At the optB86b-vdW level, the neutral O(i) defect in rhombohedral BN (supercell size: 50 atoms, chemical potential limit: N-rich) (remark: doubtful: it includes the strain energy of another functional's geometry) shows a defect formation energy of 1.47 eV.
At the GGA-PBE level, the neutral V(P) defect (next to 3 Mo and 3 W) in TaWMo2P4 [Cm] (24-atom cell, chemical potentials of the pure elements) shows a defect formation energy of 3.14 eV.